Simulation summary

the reaction SiCl* → Cl* + Si* on Ni-terminated δ-Ni2Si(100) (axes b < a < c) precovered with 15.3 Si per nm², 1.05 nm² cell by rev-vdW-DF2 (remark: this method missed its lab check on clean surfaces' barriers; the barrier may be too high, as the path starts above the reactants' lowest state) → reverse activation barrier from the separately adsorbed products 0.86 eV
β-phase Si3N4(10-10) with 4.5 NH2 and 4.5 NH per nm² and 0.8 HCl per nm² adsorbed on it, in-plane supercell area: 1.32 nm2 by r²SCAN+rVV10 → mean Bader charge before the modification (surface N bonded to 1 H of the added atoms) -1.57 e, mean Bader charge after the modification (surface N bonded to 1 H of the added atoms) -1.50 e